Q: What does DFT-PBE give for Hf2TiCN2 (space group P3m1) (-0.5% biaxial strain in the (11-20) plane)?
A: The density of states within about 0.2 eV of the Fermi level is 0.300 states/eV per atom, the energy relative to the unstrained cell is 1.007 meV/atom and the mean in-plane stress, positive in tension is -2.685 GPa.